| Formula | Space group | System | Functional | Remark | Result | experiment |
|---|---|---|---|---|---|---|
| SrMnCdP | P4/nmm | - | r2SCAN meta-GGA | - | density of states within about 0.2 eV of the Fermi level 0.587 states/eV per atom; spin polarisation near the Fermi level -11.65 %; largest spin moment on one atom 3.877 μB | - |
| Sc2Ru3Co | R-3m | uniaxial [0001] strain of +2%, laterally clamped | WC | - | density of states within about 0.2 eV of the Fermi level 0.934 states/eV per atom; spin polarisation near the Fermi level -24.60 %; largest spin moment on one atom 0.574 μB | - |
| Co3Pd | P-6m2 | FM state | HSE06 hybrid DFT | - | density of states within about 0.2 eV of the Fermi level 0.306 states/eV per atom; spin polarisation near the Fermi level -38.11 %; largest spin moment on one atom 1.945 μB | - |
| V2C | I4/mcm | - | LAK | - | density of states within about 0.2 eV of the Fermi level 0.439 states/eV per atom | - |
| TiNi2Ga | P4/mmm | biaxially strained by +0.8% in the (001) plane | DFT (PBEsol) | - | density of states within about 0.2 eV of the Fermi level 0.811 states/eV per atom; mean Fermi velocity 2.508 10⁵ m/s; energy relative to the unstrained cell 0.870 meV/atom; mean in-plane stress, positive in tension 1.787 GPa | - |
| VNi5Cu2 | I4/mmm | - | HSE06 hybrid DFT | - | density of states within about 0.2 eV of the Fermi level 0.304 states/eV per atom | - |
| Ag4Pb | C2/m | - | r2SCAN+SOC | doubtful: the cells may differ in a second way, such as a distortion that only some of them made, so their differences needn't come from the stated change | density of states within about 0.2 eV of the Fermi level 0.249 states/eV per atom | - |
| Ga2AsTe | P63/mmc | - | rev-vdW-DF2 | doubtful | density of states within about 0.2 eV of the Fermi level 0.396 states/eV per atom | - |
| BaRh2Sn | P63/mmc | - | DFT (PBEsol) | - | density of states within about 0.2 eV of the Fermi level 0.674 states/eV per atom; energy relative to the R-3m structure 5.38 meV/atom | - |
| Pd2Se3 | R-3m | same cell size and shape as Pd2Te3 | HSE06 hybrid DFT | - | density of states within about 0.2 eV of the Fermi level 0.535 states/eV per atom | - |
| VNb3Mo3Al | R3 | - | OFR2 | - | density of states within about 0.2 eV of the Fermi level 0.700 states/eV per atom | - |
| CsCl-type uranium arsenide | - | - | r2SCAN meta-GGA | - | density of states within about 0.2 eV of the Fermi level 0.655 states/eV per atom; mean Fermi velocity 1.624 10⁵ m/s; spin polarisation near the Fermi level 90.44 %; largest spin moment on one atom 2.791 μB | UAs (rock-salt, Fm-3m): ordered moment 1.93 μB (for U, antiferromagnetic phase between 66 and 128 K, neutron diffraction) |